Computed values

* TaTiO4(010) (Cmmm, no. 65), 3.4 Å film: GGA-PBE net magnetic moment μ 0.2 μ_B/atom
* IrNi2Au(110) (Pmmm, no. 47), 8.7 Å film: DFT-LDA net magnetic moment μ 0.2 μ_B/atom